TaSi3C2Ge2 (P3m1) | PET-MAD-S 1.6 (machine-learned potential) | volume: 14.4 Å^3/atom
monoclinic SnGeO4 (#9) | r²SCAN+rVV10 (remark: doubtful: it includes the strain energy of another functional's geometry) | E_form: -1.59 eV per atom